Simulation summary

Calculations on BaZrN$_2$ (P4/nmm, #129) with DFT-r2SCAN (remark: with a line 80% as strong at 576 cm⁻¹) yield a wavenumber of the most intense Raman band in the region above 50 cm⁻¹ of 713 cm-1.